Computed values

MgMo2O7 (space group P21/c, #14)
functional: DFT-r2SCAN
bulk elastic modulus: 32 GPa

K2V2O5 (space group Pbam, #55)
functional: DFT-r2SCAN
bulk elastic modulus: 39 GPa